Simulation summary

Formula & Symmetry & System & Theory & Result \\
\hline
Sr2BeMoN4 (strontium beryllium molybdenum nitride) & #82 & gap: HSE06, wavelength: 589, thickness: 500 & GGA-PBE & theoretical Kane energy of the transition across the least direct gap 0.85 eV \\
K3In5Se8 & P422 & - & r2SCAN+rVV10 & theoretical Kane energy of the transition across the least direct gap 1.24 eV \\
1T-CCl2Lu2 & #164 & - & r2SCAN+D4 & theoretical Kane energy of the transition across the least direct gap 1.46 eV; theoretical height of the onset of absorption above the band gap 0.16 eV \\
Na2BeTe2 (sodium beryllium telluride) & #72 & - & r2SCAN+rVV10 & theoretical Kane energy of the transition across the least direct gap 0.00 eV \\
BaGeN2 & #64 & - & r²SCAN & theoretical Kane energy of the transition across the least direct gap 0.00 eV \\
(BrCl)2(BrF3) & P1 & - & r2SCAN+rVV10 & theoretical Kane energy of the transition across the least direct gap 0.02 eV \\
AgGe2LiTe3 & #8 & gap: HSE06, wavelength: 589, thickness: 500 & r²SCAN & theoretical Kane energy of the transition across the least direct gap 1.52 eV \\
AlWO4 (aluminum tungsten oxide) & #12 & - & r2SCAN+D4 & theoretical Kane energy of the transition across the least direct gap 0.00 eV; theoretical height of the onset of absorption above the band gap 0.11 eV \\
CaTeF6 & P1 & gap: HSE06, wavelength: 589, thickness: 500 & r2SCAN+rVV10 & theoretical Kane energy of the transition across the least direct gap 1.14 eV \\
caesium germanium bromide & #38 & - & r2SCAN+rVV10 & theoretical Kane energy of the transition across the least direct gap 4.39 eV; theoretical height of the onset of absorption above the band gap 0.13 eV \\